DFT results

Q: What does G₀W₀@r²SCAN + r²SCAN relaxation energies give for Bi substituting for La in cubic lanthanum(III) oxide [Ia$\bar{3}$] (8a site, CN = 6 (O), d$_{avg}$ = 2.45 Å) (remark: spin-orbit coupling matters here, and is left out; r2SCAN misplaces the host's 4f levels; the host's gap may be too narrow; not converged with the cell's size; not checked against measurements)?
A: The (2+/0) thermodynamic transition level above the valence band edge is 1.68 eV and the (0/2-) thermodynamic transition level above the valence band edge is 4.16 eV.

Task: estimate the r²SCAN+rVV10 on rescaled rev-vdW-DF2 geometries result for C out-diffusion at the stepped Ir(211) surface (absorbed C (up to 2.15 Å deep) to adsorbed, each in its lowest-energy site, 1.4 atoms/nm²).
Answer: overall classical barrier height (ZPE excluded) 0.04 eV

Q: What does r²SCAN+rVV10 give for clean p(2×2) Ge(100) with tilted (buckled) surface dimers and adsorbed W(CO)$_{6}$ (molecular adsorption, coverage 0.78 nm⁻²) (remark: at best metastable, as a reacted form is lower in r2SCAN+rVV10)?
A: The E$_{def}$(surface) is 0.01 eV, the adsorbate distortion energy is 0.01 eV, the E$_{int}$ between the deformed adsorbate and surface is -0.53 eV and the non-local dispersion part of the adsorption energy is -0.39 eV.

Q: What does harmonic transition-state theory on optB88-vdW//rev-vdW-DF2 give for the splitting of an adsorbed NHNH molecule into 2 NH adspecies on Mo(321) (remark: the same calculation in rev-vdW-DF2 missed its lab check on barriers)?
A: The base-10 logarithm of the forward reaction rate constant in s⁻¹ at 200 °C is 12.0, the base-10 logarithm of the forward reaction rate constant in s⁻¹ at 300 °C is 12.2, the base-10 logarithm of the forward reaction rate constant in s⁻¹ at 400 °C is 12.4, the log10 of the backward rate constant in site⁻¹ s⁻¹ at 300 °C and unit coverages is -9.4 and the log10 of the reactive sticking probability at 300 °C is 0.0.